compound; space group; functional; remark; mixing enthalpy with respect to Pm TaSbO5 and Pm VSbO5 [meV/atom]
TaVSb2O10; Cm; LDA; doubtful: the cell and its end members may not have kept one structure; -2.856